The etch step (*Si)2(*SiH)SnF + HF(g) → (*Si)2SnF2 + *SiH2 (HF breaking the Sn-Si dimer bond; Sn in place of the reacting Si atom) on Si(100)-(2×1):H with one H per dimer atom (in-plane cell area of 1.18 nm²) was studied in r2SCAN+rVV10, where its length of the new tin–fluorine bond in the reaction product equals 1.94 Å and its length of the new silicon–hydrogen bond in the reaction product equals 1.49 Å.

The etch step (*N)2(*NH)Sn(NH2) + HF(g) + H2O(g) → (*N)2(*NH)SnF + H2O(g) + NH3(g) (HF replacing NH2, with H2O as the proton's relay; Sn in place of the reacting Si atom) on (0001) face of beta-Si3N4 carrying 6.0 NH2 and 6.0 NH groups per square nanometer (in-plane cell area of 1.50 nm²) was studied in r2SCAN+rVV10, where its length of the new tin–fluorine bond in the reaction product equals 1.94 Å.